With DFT (r2SCAN), we obtain for a Si dangling bond back-bonded to three N atoms near the interface of Si₃N₄ on the polar faces of GaN (1.0 Å into the amorphous Si3N4 from interface 2, the N face, (000-1), of GaN against Si3N4, total charge 0, reaction: Si-H + NH3 → Si-NH2 + H2) (remark: one path at one site in one model; not checked against measurements) a relative energy of the initial configuration (zero: neutral passivated defect alone + gaseous NH₃) of 0.19 eV, an energy of the transition state with respect to a lone neutral passivated site and a free NH₃ molecule of 2.22 eV and a final-state energy minus the summed energies of the separate neutral passivated site and gas-phase NH₃ molecule of 1.03 eV. Calculations on a Si dangling bond (backed by two Ge and one O) near the interface of HfO2/SiO2 on Si0.75Ge0.25(001) strained to Si (0.4 Å into the Si0.75Ge0.25 from interface 4, the lower (001) face of Si0.75Ge0.25 against SiO2, total charge 0, reaction: Si-H + NH3 → Si-NH2 + H2) with RPBE (remark: one path at one site in one model; not checked against measurements) yield a relative energy of the initial configuration (zero: neutral passivated defect alone + gaseous NH₃) of -0.75 eV and an energy of the transition state with respect to a lone neutral passivated site and a free NH₃ molecule of 1.81 eV. Calculations on a Si dangling bond (backed by three Si, a model of the Pb1 centre) near the interface of Si(001)/SiO₂ interface (0.6 Å into the Si from interface 2, total charge 0, reaction: Si-H + NH3 → Si-NH2 + H2) with RPBE (remark: one path at one site in one model; an end point may not be fully relaxed; the path dips below its start; not checked against measurements) yield a relative energy of the initial configuration (zero: neutral passivated defect alone + gaseous NH₃) of 1.76 eV.